Calculations on substitutional platinum on the gold site (PtAu) (next to 11 Au and 1 Ti) in Au₈Ti in No. 139 (1 in 24) with PET-OMat-S (machine-learned potential) yield a substitution energy E_sub of -0.3 eV. With MACE-MPA-0 (machine-learned potential), we obtain for Sc₂Ge in No. 129 a c44 of 42.14 GPa, a Poisson's ratio (Voigt–Reuss–Hill average) of 0.231, a speed of sound (longitudinal, polycrystalline) of 5.538 km s⁻¹, a transverse elastic wave velocity in the polycrystal of 3.274 km s⁻¹ and a Debye temperature ΘD from the average sound velocity of 393.0 K. With PBEsol, we obtain for Sn₂AuPdLa in No. 11 a DOS near EF (about ±0.2 eV) of 0.427 states/eV per atom, a polycrystalline shear modulus in the Voigt-Reuss-Hill approximation of 26.89 GPa, a polycrystalline Young's modulus (Hill) of 73.98 GPa, a Poisson's ratio (Voigt–Reuss–Hill average) of 0.376, a speed of sound (longitudinal, polycrystalline) of 3.697 km s⁻¹ and a transverse elastic wave velocity in the polycrystal of 1.649 km s⁻¹. Calculations on magnesium iodide in No. 156 with r2SCAN+D3(BJ)+SOC yield a hole eff. mass (directional harmonic avg.) of 0.618 mₑ. With HSE06, we obtain for the (100) surface of AlB2As3 in I-4m2 (5.3 Å film) a calculated E_gap of 0.0 eV. With r2SCAN+SOC, we obtain for the (101) ZnW₄Ta₅ surface in No. 123 (12.7 Å film) a work function Φ of 4.0 eV. Calculations on CuC2NH2Br in P-1 with HISS yield a calculated min. direct gap of 2.974 eV. Calculations on ordered MoSSe₀.₅Te₀.₅ in No. 8 with HSE06+D3 yield a mean interlayer spacing ⟨d⟩ of 6.679 Å. With PBEsol+DMFT, we obtain for YMn2PN in Cmcm a largest long-lived d-shell local moment in the paramagnetic state of 0.822 μ_B and a maximum equal-time d-shell moment of 2.130 μ_B. With MACE-MPA-0 (machine-learned potential), we obtain for the (10-10) surface of Cd5ZnS2Se4 in P31m (6.3 Å film) a surface energy γ of 0.3 J/m^2. Calculations on the (112̄0) Ga₅N₂PAs₂ surface in No. 160 (5.5 Å film) with WC (remark: doubtful: it includes the strain energy of another functional's geometry) yield a surface energy γ of 0.6 J/m^2. Calculations on the (010) BiCuSrS₃ surface in No. 11 (7.9 Å film) with HSE06 yield a calculated E_gap of 2.1 eV.